Calculated properties

Formula, Space group, System, Method, "Electron mobility in the basal plane, where the crystal is tetragonal, trigonal or hexagonal [cm²/(V s)]", "Weighted electron mobility, the mobility times the density-of-states mass to the power 3/2 [cm²/(V s)]", Momentum relaxation time of electrons [fs], "Size of the Seebeck coefficient with 10¹⁸ electrons per cm³, by that model [μV/K]", Electrons' density-of-states mass on HSE06's bands [mₑ]
AlTe (aluminum monotelluride), "R-3m, #166", carriers: electrons, "PBEsol, with HSE06's band energies", 82, 160, 25, 480, 1.34